DFT results

When SnSi2Ge3 (I-4m2, #119) is calculated with r²SCAN (remark: without LO-TO splitting), the highest Γ-point phonon frequency is 392 cm⁻¹.